Simulation summary

Bi2Sn2Te5 (space group #164) was studied in r2SCAN+rVV10 and r2SCAN, where its wavenumber ν̃ of the most intense IR line equals 46 cm-1, its integrated intensity of the strongest infrared absorption band equals 4719 km/mol, its IR intensity summed over all modes equals 6979 km/mol and its max. polar LO freq. equals 141 cm-1.

Within r2SCAN + SOC, WMo2S6 (space group #156) (remark: The undoped crystal's own electrons and holes change the coefficient by 10 μV/K or more up to 10¹⁸ per cm³ at 900 K, and the second set's often at heavier doping and lower temperature too. Those values hang on the gap, and on giving electrons and holes the same relaxation time. r2SCAN usually makes a gap too narrow. HSE06 gives these bands a gap of 1.45 eV) is found to have an undoped electrical conductivity over relaxation time at 600 K of 0.00026 ×10¹⁸ per Ω m s and an undoped electrical conductivity over relaxation time at 900 K of 0.014 ×10¹⁸ per Ω m s.

The Ag 3d core level of Ag2In2TeS3 (space group #5) (reference: silver, in space group 225) was studied in r2SCAN, where its binding energy relative to the valence band maximum equals 367.43 eV, its chemical shift of the core level equals -0.87 eV, its initial-state core-level shift equals -1.73 eV and its final-state contribution to the CLS equals 0.86 eV.

Within r2SCAN + SOC, holes in LaSeF (space group #187) is found to have a maximum S²σ/τ at 300 K for abs(S) ≥ 100 μV/K of 6.0 ×10¹⁰ W/(m K² s).

Al(SO4)F (space group #15) was studied in r2SCAN, where its Fröhlich α (electrons) equals 2.17, its polaronic binding energy of a conduction electron equals 200 meV, its e⁻ polaron eff. mass equals 0.82 m_0, its Frohlich coupling strength for holes equals 5.58 and its ⟨ħω_LO⟩ equals 90 meV.

johachidolite CaAlB3O7 (at T = 600 K) was studied in r2SCAN, where its upper cut-off frequency enclosing 50% of the integrated spectral thermal conductivity κ(ω) for 100 nm grains equals 209 cm-1 and its upper cut-off frequency enclosing 90% of the integrated spectral thermal conductivity κ(ω) for 100 nm grains equals 701 cm-1.

Within r2SCAN, BaGe2P2 (space group #105) (at T = 300 K) is found to have an intragranular κ_lat along the a axis (grain size 100 nm) of 1.3 W/mK, a b-axis lattice thermal conductivity of a single 100 nm grain of 1.3 W/mK and a single-grain lattice thermal conductivity κl (c axis, 100 nm grain) of 1.2 W/mK.

Within r2SCAN, AgZn2BO4 (space group #121) is found to have a rate of change of the top mode's frequency with pressure of 6.3 cm-1/GPa, a mode Grüneisen parameter γ(ω_max) of 1.16, a γ_min for phonon modes with ω ≥ 50 cm-1 of -1.6 and a modulus of volume elasticity of 158 GPa.

Within r2SCAN, YSeF (space group P21/m) (at 300 K) is found to have an intragranular κ_lat along the a axis (grain size 100 nm) of 1.5 W/mK, a b-axis lattice thermal conductivity of a single 100 nm grain of 3.0 W/mK and a single-grain lattice thermal conductivity κl (c axis, 100 nm grain) of 1.6 W/mK.

Within HSE06 + SOC, holes in Cs2TiF6 (space group Fm-3m) (remark: The holes are so heavy that they may hop rather than move in bands, which the calculation assumes) is found to have a 900 K Seebeck coefficient when doped to 1e+18 carriers per cubic centimeter of 983 μV K⁻¹, a 900 K Seebeck coefficient when doped to 1e+19 carriers per cubic centimeter of 785 μV K⁻¹, a 900 K Seebeck coefficient when doped to 1e+20 carriers per cubic centimeter of 586 μV K⁻¹ and a 900 K Seebeck coefficient when doped to 1e+21 carriers per cubic centimeter of 389 μV K⁻¹.

Holes in h-WO3 (space group #191) was studied in r2SCAN + SOC (remark: The undoped crystal's own electrons and holes change the coefficient by 10 μV/K or more up to 10¹⁸ per cm³ at 600 K and up to 10¹⁹ at 900 K, and the second set's often at heavier doping and lower temperature too. Those values, of which some even have their sign reversed, hang on the gap, and on giving electrons and holes the same relaxation time. r2SCAN usually makes a gap too narrow. HSE06 gives these bands a gap of 1.68 eV), where its 900 K Seebeck coefficient when doped to 1e+18 carriers per cubic centimeter equals -254 μV K⁻¹, its 900 K Seebeck coefficient when doped to 1e+19 carriers per cubic centimeter equals 516 μV K⁻¹, its 900 K Seebeck coefficient when doped to 1e+20 carriers per cubic centimeter equals 420 μV K⁻¹ and its 900 K Seebeck coefficient when doped to 1e+21 carriers per cubic centimeter equals 223 μV K⁻¹.

Holes in Ca2TiO4 (space group #70) was studied in r2SCAN + SOC, where its 600 K Seebeck coefficient when doped to 1e+18 carriers per cubic centimeter equals 794 μV K⁻¹, its 600 K Seebeck coefficient when doped to 1e+19 carriers per cubic centimeter equals 596 μV K⁻¹, its 600 K Seebeck coefficient when doped to 1e+20 carriers per cubic centimeter equals 398 μV K⁻¹ and its 600 K Seebeck coefficient when doped to 1e+21 carriers per cubic centimeter equals 202 μV K⁻¹.